DFT results

V_Te^{×} (site 4 of 5) in Pt5SSe4Te5 (P3m1, #156) (45 atoms/cell) was studied in HISS, where its average DOS within approximately ±0.4 eV of the Fermi level equals 0.226 states/eV per atom. K4Si2As3P (Cm, #8) was studied in PBEsol, where its formation energy from the elements equals -0.46 eV per atom. Within HSE06, Ge_Ti^{×} in Ti4Ir7Ge6 (Im-3m, #229) (34-atom cell, chemical potentials of the pure elements) (remark: doubtful: it includes the strain energy of another functional's geometry) is found to have a defect formation enthalpy ΔHf of 2.75 eV. the (11-20) MnNiSn surface (P63/mmc, #194) (8.6 Å thick film) was studied in PBEsol, where its average DOS within approximately ±0.2 eV of the Fermi level equals 0.812 states/eV per atom, its spin polarization near the Fermi level equals -33.06 % and its largest single-site spin moment (m_max) equals 3.571 μ_B. Within r²SCAN, the (100) surface of RuRh8 (I4/mmm) (16.0 Å film) is found to have a work function Φ of 4.48 eV. Within r²SCAN+SOC, Zr substituting for Nb (site 3 of 3) in Ta7Nb5 (Cmmm) (1 in 10) is found to have an average DOS within approximately ±0.4 eV of the Fermi level of 1.343 states/eV per atom. Within HSE06, a (110) film of MnPd4Cu4 (about 11 Å thick (on the ordered crystal's own axes), with Au for the outermost Cu) is found to have an average DOS within approximately ±0.2 eV of the Fermi level of 0.276 states/eV per atom, a spin polarization near the Fermi level of -2.93 % and a largest single-site spin moment (m_max) of 4.314 μ_B. Within TM, the (1 0 0) TlHfS2F surface (P21/m, #11) (15.0 Å thick film) is found to have an E_vac − E_VBM of 6.08 eV.